N12 gives a substitutional sulfur impurity at the selenium site in a sheet of TeSe2 (1 out of 24) an EA of 3.51 eV.

TM predicts that the (100) tetragonal MgTl2SiTe4 surface (I-42m, no. 121) (4.2 Å thick) has an EA of 4.25 eV.

DFT-HSE06 predicts that the (001) monoclinic ScIrO4 surface (P2_1/c, no. 14) (3.5 Å thick) has an EA of 5.21 eV.

HISS gives the (010) monoclinic Sr2SbSnP surface (P2_1/m, no. 11) (13.2 Å thick) an EA of 3.36 eV.